We ran PBEsol+SOC on TaCoNi (Imma, No. 74) (remark: doubtful: it includes the strain energy of another functional's geometry) and found that its ΔH_mix relative to TaCo2 (Fd-3m) and TaNi2 (Fd-3m) is -19.10 meV/atom.